Calculated properties

Task: estimate the r²SCAN on HSE06 geometries result for Cu on Ti's site in rutile TiO2 (P42/mnm) (charge 0, spin 3/2, about C1 symmetry, nucleus: Ti with 6 O at 1.88 to 2.10 Å, 3.49 Å from the atom with the most spin) (remark: hardly checked against measurements for such a metal; a lower, rearranged state exists; in a test radical the isotropic part was over 25% off the all-electron value).
Answer: isotropic ⁴⁷Ti hyperfine coupling a -0.56 MHz and axial ⁴⁷Ti hyperfine coupling b (A∥ = a + 2b) -0.15 MHz